Computed values

r2SCAN meta-GGA run on BaAgSi [Immm] finished: number of electrons in occupied 5p states per Ba atom = 6.0, Ba 5p-band center vs. EF (occupied states) = -13.77 eV, number of electrons in occupied 4d states per Ag atom = 9.8, Ag 4d-band center vs. EF (occupied states) = -5.12 eV, number of electrons in occupied 3p states per Si atom = 3.6, Si 3p-band center vs. EF (occupied states) = -2.30 eV
r2SCAN meta-GGA run on Mo6GaGe [Pm-3] finished: number of electrons in occupied 4d states per Mo atom = 5.3, Mo 4d-band center vs. EF (occupied states) = -2.91 eV, number of electrons in occupied 4s states per Ga atom = 1.0, Ga 4s-band center vs. EF (occupied states) = -7.95 eV, number of electrons in occupied 4p states per Ga atom = 2.3, Ga 4p-band center vs. EF (occupied states) = -3.58 eV
r2SCAN meta-GGA run on MnCoRuAl [F-43m] finished: number of electrons in occupied 3p states per Al atom = 2.4, Al 3p-band center vs. EF (occupied states) = -3.49 eV
r2SCAN meta-GGA run on Nb2Ir2InBi [I-42d] finished: number of electrons in occupied 5p states per In atom = 2.4, VBM-referenced center of mass of the occupied In 5p partial DOS = -2.45 eV, number of electrons in occupied 6s states per Bi atom = 1.6, VBM-referenced center of mass of the occupied Bi 6s partial DOS = -11.86 eV, number of electrons in occupied 6p states per Bi atom = 3.4, VBM-referenced center of mass of the occupied Bi 6p partial DOS = -3.76 eV
r2SCAN meta-GGA run on Ni6In2AlSn3 [Pmm2] finished: number of electrons in occupied 3d states per Ni atom = 8.9, Ni 3d-band center vs. EF (occupied states) = -2.11 eV, number of electrons in occupied 5s states per In atom = 1.2, In 5s-band center vs. EF (occupied states) = -6.17 eV, number of electrons in occupied 5p states per In atom = 2.3, In 5p-band center vs. EF (occupied states) = -3.74 eV
r2SCAN+rVV10 run on Ra5Po4S [Immm] finished: number of electrons in occupied 6p states per Po atom = 5.4, VBM-referenced center of mass of the occupied Po 6p partial DOS = -0.92 eV, number of electrons in occupied 3p states per S atom = 5.5, VBM-referenced center of mass of the occupied S 3p partial DOS = -1.35 eV
r2SCAN meta-GGA run on SrCa2Ag6 [P6/mmm] finished: number of electrons in occupied 4d states per Ag atom = 9.9, Ag 4d-band center vs. EF (occupied states) = -4.92 eV
r2SCAN meta-GGA run on PrIr2Ge2 [P4/nmm] finished: number of electrons in occupied 5d states per Pr atom = 2.2, Pr 5d-band center vs. EF (occupied states) = -2.74 eV, number of electrons in occupied 5d states per Ir atom = 8.1, Ir 5d-band center vs. EF (occupied states) = -3.00 eV, number of electrons in occupied 4s states per Ge atom = 1.4, Ge 4s-band center vs. EF (occupied states) = -9.47 eV
r2SCAN+rVV10 run on C8H5NO5 [P21/c] finished: number of electrons in occupied 2p states per C atom = 2.5, VBM-referenced center of mass of the occupied C 2p partial DOS = -5.67 eV, number of electrons in occupied 1s states per H atom = 0.7, VBM-referenced center of mass of the occupied H 1s partial DOS = -6.07 eV, number of electrons in occupied 2p states per O atom = 4.4, VBM-referenced center of mass of the occupied O 2p partial DOS = -4.34 eV
r2SCAN meta-GGA run on ScRhCuIn [F-43m] finished: number of electrons in occupied 3d states per Sc atom = 1.8, Sc 3d-band center vs. EF (occupied states) = -2.34 eV, number of electrons in occupied 4d states per Rh atom = 8.5, Rh 4d-band center vs. EF (occupied states) = -2.37 eV, number of electrons in occupied 3d states per Cu atom = 9.7, Cu 3d-band center vs. EF (occupied states) = -3.35 eV
r2SCAN meta-GGA run on AcGa(PO4)2 [P-3] finished: number of electrons in occupied 4s states per Ga atom = 0.5, VBM-referenced center of mass of the occupied Ga 4s partial DOS = -7.46 eV, number of electrons in occupied 4p states per Ga atom = 0.8, VBM-referenced center of mass of the occupied Ga 4p partial DOS = -5.34 eV, number of electrons in occupied 6d states per Ac atom = 1.0, VBM-referenced center of mass of the occupied Ac 6d partial DOS = -2.77 eV
r2SCAN+rVV10 run on ZnGa2Te4 [I-42m] finished: number of electrons in occupied 3d states per Zn atom = 10, VBM-referenced center of mass of the occupied Zn 3d partial DOS = -7.03 eV, number of electrons in occupied 4s states per Ga atom = 1.2, VBM-referenced center of mass of the occupied Ga 4s partial DOS = -7.13 eV, number of electrons in occupied 4p states per Ga atom = 1.9, number of electrons in occupied 5s states per Te atom = 1.7